Simulation summary

interstitial H near the interface of SiO2 on the polar faces of Al0.25Ga0.75N (0.0 Å into the amorphous SiO2 from interface 2, the N face, (000-1), of Al0.25Ga0.75N against SiO2, bonded to 1 O at charge +1, bonded to 1 N at charge -1) was studied in r²SCAN (remark: one site in one model; shallow levels aren't counted; the H stays a proton, with its electrons on the stack's own atoms; its depth differs with its charge), where its stable charge state q at E_F = E_V (Al0.25Ga0.75N) equals 1 e and its stable defect charge state at E_F = E_C of Al0.25Ga0.75N equals -1 e.
an As atom on the Si site of a Si dangling bond backed by three N, near the interface of Si3N4 on the polar faces of Al0.25Ga0.75N (N-face (000-1) Al0.25Ga0.75N/a-Si3N4 interface 2, 1.0 Å into the Si3N4) was studied in HSE (remark: one site in one model; shallow levels aren't counted; includes a wider rearrangement of the stack), where its stable charge state q at E_F = E_V (Al0.25Ga0.75N) equals 1 e and its stable defect charge state at E_F = E_C of Al0.25Ga0.75N equals -2 e.
an Al vacancy near the interface of Al2O3 on Al0.25Ga0.75N(0001) (6.0 Å into the Al0.25Ga0.75N from interface 1, the Ga face, (0001), of Al0.25Ga0.75N against Al2O3, at a site bonded to 4 N) was studied in HSE (remark: one site in one model; shallow levels aren't counted; the defect moves or rebonds away from this site), where its stable charge state q at E_F = E_V (Al0.25Ga0.75N) equals 4 e and its stable defect charge state at E_F = E_C of Al0.25Ga0.75N equals -3 e.